Crystal; Space group; System; Theory; Remark; Average electron effective mass [m0]
SnSi₅C₆; Cm; -; r2SCAN meta-GGA; -; 0.37
dicalcium lead tetraoxide (Ca₂PbO₄); Pbam; -; r2SCAN meta-GGA; -; 0.39
rock-salt sodium bromide; Fm3̄m; P = 1.5 GPa; LDA+SOC; -; 0.29
K2BiNbO6; Fm-3m; -; r2SCAN meta-GGA; -; 0.24
ZnCs₃Cl₅; I4/mcm; ε_[110] = +3%, uniaxial; GGA-PBE; -; 0.43
Sb₂SSeI₂; Pmn2₁; shear strain of +1.8% between the [100] and [001] directions; PBEsol+D3; -; 0.31
SnPbSSe; -; sheet, +1.5% biaxial strain in its plane; DFT-LDA; doubtful; 0.18
2H-tungsten(IV) selenide; P6₃/mmc; -; GLLB-SC; -; 0.46
Hf₃S₄Se₂; P3m1; -; optB86b-vdW; -; 0.54
Al₇P₃As₂Sb₂; R3m; -; r2SCAN meta-GGA; -; 0.35
Ti₂ZrBa₃O₉; Cmm2; -0.8% isotropic strain within the (100) plane; r2SCAN meta-GGA; -; 0.68
TlLuSSe; R3m; -; PW91; -; 0.94